At the hybrid DFT (HSE06) level, the phosphorus–phosphorus complex (PC–PSi) in 4H-SiC (4H polytype, C(h) and Si(k) sites, q = +1, S = 1/2, symmetry ~Cs) (remark: this charge is never the stable one) shows a net spin on all the C atoms of 0.26 electrons, a net spin on all the P atoms of 0.35 electrons and a net spin on all the Si atoms of 0.39 electrons.